{"compound": "interstitial F at a high-Σ asymmetric grain boundary in bcc Mo (Σ75, (3 -4 0)/(2 -11 10), 52.2°)", "system": "site ranked 16 of 129 from the most stable by a learned potential, 0.67 solute atoms per nm²", "method": "PBEsol + Landauer transport", "remark": "the same calculation in r2SCAN missed its lab check on pure metals' clean boundaries", "RA_doped − RA_clean [fΩ m²]": 0.009, "resistance–area product (RA) [fΩ m²]": 0.915, "electron reflection coefficient R (mean), (3 -4 0) side incidence [%]": 53.0, "electron reflection coefficient R (mean), (2 -11 10) side incidence [%]": 52.3, "Landauer conductance per unit cross-sectional area [×10¹⁵ S/m²]": 0.5756}